{"formula": "non-crystalline SiO2 carrying 4.1 Si-CH3 terminations per nm² of surface", "case": "surface C atom (bonded to 2 H and Si, and to C of the adsorbate; 1.5 Å below the adsorbate-free surface's top heavy atom) beside reacted CF2 (turned into CHF2 (with H from the slab, on C)), coverage 0.69 per nm²", "xc": "HSE06 ΔSCF on r2SCAN+rVV10 geometries", "remark": "its lab check passed, but had no case like this; one small patch, and a learned potential made the glass; other products may be lower", "core-level C 1s binding energy (from the vacuum level of the adsorbate-free surface, calibrated to one measured line) [eV]": 289.48}